According to GGA-PBEsol, trigonal Ir2La6Pt (space group P-31m) has a cell volume per atom of 32.5 A^3/atom.